r2SCAN gives SrSn4 (I4/mmm) a formation enthalpy of -0.23 eV per atom.
mBEEF gives Rb2Cs2ThO4 (C2/m, monoclinic) (remark: doubtful: it includes the strain energy of another functional's geometry) a formation enthalpy of -2.19 eV per atom.
PET-MAD-S 1.6 (machine-learned potential) gives Zr3Ti6C2N (C2/m, monoclinic) a formation enthalpy of -0.74 eV per atom.
PET-OMAD-S (machine-learned potential) predicts that MgHg4S5 (R3m) has a formation enthalpy of -0.43 eV per atom.
LDA gives Ba3CaFe2O9 (P-3m1, trigonal) (remark: doubtful: it includes the strain energy of another functional's geometry) a formation enthalpy of -2.53 eV per atom.
PET-OMat-S (machine-learned potential) predicts that TaPt5 (Cmmm) has a formation enthalpy of -0.56 eV per atom.
HSE06 gives NaZnCdGaO4 (I-4, tetragonal) a formation enthalpy of -1.59 eV per atom.
rMS-RPBEl predicts that Sc2TiN3 (Immm, orthorhombic) has a formation enthalpy of -1.74 eV per atom.
MS1 predicts that AgInSiSe4 (I-4) has a formation enthalpy of -0.42 eV per atom.
HSE06 predicts that anti-CdI2-type tantalum hemicarbide (remark: doubtful: it includes the strain energy of another functional's geometry) has a formation enthalpy of -0.79 eV per atom. As measured, it has a formation enthalpy of -210 kJ/mol (298.15 K).
RPA@r2SCAN predicts that TlAsSe2 (R3m, rhombohedral) has a formation enthalpy of -0.22 eV per atom.
r2SCAN predicts that BaScCuTe3 (Cmcm, orthorhombic) has a formation enthalpy of -1.37 eV per atom.
TPSS predicts that ordered Ga0.4Al0.6P (R3m, rhombohedral) (remark: doubtful: it includes the strain energy of another functional's geometry) has a formation enthalpy of -0.56 eV per atom.
optB86b-vdW gives Sc4P3Se (I4/mmm, tetragonal) a formation enthalpy of -1.65 eV per atom.
PET-OMat-S (machine-learned potential) gives Ta2Mo3 (R-3m, rhombohedral) a formation enthalpy of -0.16 eV per atom.
r2SCAN gives BaSc2Mg (Fm-3m) a formation enthalpy of 0.35 eV per atom.
TM gives BAl3N3Sb (P3m1, trigonal) (remark: doubtful: it includes the strain energy of another functional's geometry) a formation enthalpy of -0.59 eV per atom.
r2SCAN gives Ag7TaO6 (R3, rhombohedral) a formation enthalpy of -0.80 eV per atom.
r2SCAN gives Fe4Co5 (I4/mmm, tetragonal) (remark: doubtful: it relaxed to a cell whose proportions differ from the given one's by over 8%) a formation enthalpy of -0.03 eV per atom.
vdW-DF2 predicts that Hg4CdSSe4 (Imm2) has a formation enthalpy of -0.14 eV per atom.
r2SCAN+SOC gives V3PdCu (I4mm, tetragonal) a formation enthalpy of -0.12 eV per atom.
PBEsol gives Ga5N2As2Sb (R3m, rhombohedral) a formation enthalpy of 0.00 eV per atom.
r2SCAN+rVV10 gives Zn6SeTe5 (Pmm2, orthorhombic) a formation enthalpy of -0.57 eV per atom.
SG4 predicts that ordered In0.5Ga0.5P0.5Sb0.5 (Pmm2, orthorhombic) has a formation enthalpy of -0.07 eV per atom.
PET-OMat-S (machine-learned potential) predicts that HfPtNiSi2 (I-4m2) has a formation enthalpy of -0.77 eV per atom.
PBEsol predicts that La2In3Ge (Pmm2, orthorhombic) has a formation enthalpy of -0.56 eV per atom.
PBEsol predicts that BaTiF6 (Cmme) has a formation enthalpy of -3.57 eV per atom.
PBEsol gives BaSrLuAsO6 (F-43m, cubic) a formation enthalpy of -2.69 eV per atom.
rSCAN gives tetragonal barium tungstate (remark: doubtful: it includes the strain energy of another functional's geometry) a formation enthalpy of -2.87 eV per atom. In the lab, it shows a formation enthalpy of -1703 kJ/mol (298 K).
r2SCAN predicts that Mg2Cd3O5 (Imm2) has a formation enthalpy of -1.82 eV per atom.
BLYP predicts that ordered BaZr0.5Ti0.5S3 (Fm-3m, cubic) has a formation enthalpy of -1.77 eV per atom.
r2SCAN predicts that ordered PdIn0.5Al0.5 (P4/mmm, tetragonal) has a formation enthalpy of -0.74 eV per atom.